Calculated properties

crystal & space group & case & method & DOS within ~0.2 eV of E_F [states/eV per atom] \\
\hline
La2Sc2Bi2P & I4/mmm & (100) surface, 12.1 Å film & optPBE-vdW & 1.126 \\
Zn3AuIr2 & #123 & (110) face, d_slab = 6.5 Å & DFT-HSE06 & 0.326 \\